crystal; system; theory; remark; intrinsic coercive field from the path's steepest slope (forward) [MV/cm]; intrinsic coercive field from the path's steepest slope (backward) [MV/cm]
polar orthorhombic (Pca21) HfO₂ with Ba on 6.25% of the cation sites and Mo on 6.25% of the cation sites; stress-free, one quasi-random Hf28Ba2Mo2O64 cell, uniform polarization reversal with the polar and spacer layers swapping roles; r2SCAN+rVV10; "this method missed its lab check; real films switch at far lower fields"; 4.7; 8.9